Simulation summary

We ran HISS on Pb substituting for Al in ThNiAl [P31m] (1 in 9) and found that its near-Fermi-level density of states (DOS, window half-width ≈ 0.4 eV) is 0.368 states/eV per atom. We ran N12 on Ni-site Ag (Ag(Ni)) (12-fold site) in Ca₃Ni₇B₂ [C2/m, monoclinic] (1 out of 21) and found that its near-Fermi-level density of states (DOS, window half-width ≈ 0.4 eV) is 0.396 states/eV per atom. When the TlCrOsO₆(112̄0) surface [P312, trigonal] (5.1 Å thick layer) is calculated with HSE06 hybrid DFT, the max. atomic spin moment ms is 0.942 Bohr magnetons. When magnesium hafnate [R3̄, rhombohedral] is calculated with HSE06 hybrid DFT, the volume is 11.4 Å³/atom. When the Ti₂IrSi₂(010) surface [C2/m, monoclinic] (3.9 Å thick layer) is calculated with DFT (PBEsol), the E_vac − EF is 4.56 eV. We ran mBJ on neutral Tl on the Ba site (Tl(Ba)) in Ba₂TlPCl₂ [P6̄m2, hexagonal] (calculated in a cell of 24 atoms) and found that its total spin moment per cell is 1 Bohr magnetons and its max. atomic spin moment ms is 0.105 Bohr magnetons. When the neutral Sn vacancy (V(Sn)) in Hf₂SnSb₃ [P4̄m2, tetragonal] (relative to the pure elements, supercell of 24 atoms) is calculated with r2SCAN meta-GGA, the defect formation energy is -0.26 eV. When the neutral Pt vacancy (V(Pt)) (next to 2 Ni and 10 Pt) in Pt₇Ni₅ [P2/m, monoclinic] (platinum-rich, 24 atoms/cell) is calculated with r2SCAN meta-GGA, the defect formation energy is 0.99 eV. We ran PBEsol+DMFT on Fe₃PtN [R3̄m, rhombohedral] and found that its largest screened d-shell local moment in the paramagnetic phase is 2.050 Bohr magnetons and its highest instantaneous on-site magnetic moment of the d electrons is 2.518 Bohr magnetons. We ran DFT (PBEsol) on ZrSbSe [Immm] and found that its bulk elastic modulus is 88 GPa. When ordered TiIn₀.₈Al₀.₂ [P4/mmm, tetragonal] is calculated with DFT (PBEsol), the enthalpy of formation is -0.26 eV/atom. We ran DFT (PBEsol) on Ba₂NbSnO₆ [Fm3̄m, cubic] and found that its volume is 14.7 Å³/atom. When C-site Ge (Ge(C)) in BeCN₂ [I4̄m2, tetragonal] (1 out of 9) is calculated with r2SCAN meta-GGA, the ΔE_sub is 4.06 eV. We ran DFT (PBEsol) on neutral Ga on the Al site (Ga(Al)) in ZrGa₂Al [I4̄m2, tetragonal] (calculated in a cell of 36 atoms) and found that its near-Fermi-level density of states (DOS, window half-width ≈ 0.4 eV) is 0.307 states/eV per atom. We ran DFT (PBEsol) on a (001)-oriented slab of CoNi₂ (approx. thickness 10 Å, Pt instead of the outermost Ni) and found that its E_vac − EF is 5.40 eV. When the (100) surface of CaAg2GaS4 [I-42m] (13.6 Å film) is calculated with r2SCAN meta-GGA, the average nearest-neighbor distance is 2.399 angstrom, the slab thickness between the outermost nuclei is 12.91 angstrom and the closest atom–atom distance is 2.251 angstrom. When a (001)-oriented slab of Ba₂CuP₂O₈ (approx. thickness 13 Å, Se instead of the outermost O) is calculated with EV93, the total magnetic moment per atom is 0.08 μ_B/atom. When CuIn₅ [I4/mcm, tetragonal] is calculated with r2SCAN meta-GGA, the enthalpy of formation is 0.02 eV/atom. We ran HSE06 hybrid DFT on Ag₂CuAl₄ [Cm, monoclinic] and found that its volume is 15.9 Å³/atom. We ran DFT (PBEsol) on Sb-site Sn (Sn(Sb)) in a sheet of AgSbGa₂S₅ (1 out of 4) and found that its ΔE_sub is -0.63 eV. We ran r2SCAN meta-GGA on the (010) surface of YHOS [P21/m] (3.9 Å film) and found that its EA is 1.84 eV. When the neutral Sc vacancy (V(Sc)) (site 1 of 2) in Sc₂HfTaC₄ [P2/m, monoclinic] (calculated in a cell of 32 atoms) is calculated with AM05, the near-Fermi-level density of states (DOS, window half-width ≈ 0.4 eV) is 0.396 states/eV per atom. We ran HSE06 hybrid DFT on the (11-20) surface of Mg3Y2Au4 [P-3m1] (9.5 Å film) (remark: doubtful: it includes the strain energy of another functional's geometry) and found that its surface energy γ is 1.03 J/m^2. We ran HSE06+BSE on ordered Sr₂Si₀.₅Ge₀.₅O₄ [Cmmm, orthorhombic] and found that its n(589 nm) with excitonic effects is 2.000. We ran rev-vdW-DF2 on VS3 [P-1] and found that its enthalpy of formation is -0.79 eV/atom. When Ba₈V₇O₂₂ [R3̄m, rhombohedral] is calculated with r2SCAN+D3(BJ)-ATM, the max. atomic spin moment ms is 1.766 Bohr magnetons. We ran optB88-vdW on Y₆ZnTe₃S₂ [C2/m, monoclinic] and found that its near-Fermi-level density of states (DOS, window half-width ≈ 0.4 eV) is 0.445 states/eV per atom. We ran r2SCAN meta-GGA on vanadium-site Cu (Cu(V)) in MgV₂O₅ [Cmcm, orthorhombic] (1 out of 12) and found that its total spin moment per cell is 10 Bohr magnetons and its max. atomic spin moment ms is 0.781 Bohr magnetons. We ran SCAN+rVV10 on the HfTaSi(100) surface [P4/nmm, tetragonal] (9.5 Å thick layer) and found that its surface energy γ is 2.82 J/m^2. When Pt₂PdSe₆ [P3̄1m, trigonal] is calculated with MS0 (remark: doubtful: it includes the strain energy of another functional's geometry), the enthalpy of formation is -0.37 eV/atom. When a neutral O interstitial in MnCoPd6 [P4/mmm] (32-atom cell) is calculated with r2SCAN meta-GGA, the largest displacement of a host atom is 0.211 angstrom. When the (111) surface of Hf6In2S [Fm-3m] (21.0 Å film) is calculated with HISS, the E_vac − EF is 4.00 eV.